First-principles data

- m-HfO₂, substitutional Re on the Hf site, total spin moment of 0 μB in the -3 charge state and 1 μB in the -4 charge state, with a metastable structure in the -3 charge state: DD-r²SCAN (remark: one charge is never the lowest (negative U); a lower electronic state was found; the host also self-traps holes; such values missed their lab check) vertical transition energy for radiative hole capture, initial charge state -4 3.67 eV, E_opt (vertical), hole photoionization to the valence band from charge -3 5.77 eV